DFT results

1. Sr2CoN2 (space group I4/mmm): r2SCAN density 4.70 g/cm³, energy above competing phases -11 meV/atom, cohesive energy 4.26 eV/atom
2. Mn$_{3}$FeCo$_{4}$P$_{4}$ (space group #6): PBE largest atomic moment 2.67 μB, magnetisation 0.96 T, size of the spin polarisation at Fermi level 36 %, lead of parallel spins over the best other order 119 meV per magnetic atom
3. 6R-calcium disilicide: r2SCAN formation energy -0.43 eV/atom [observed: formation enthalpy = -151 kJ/mol (C12, 298 K)]
4. KBeGaAs2 (space group I-4m2): r2SCAN+rVV10 formation energy -0.47 eV/atom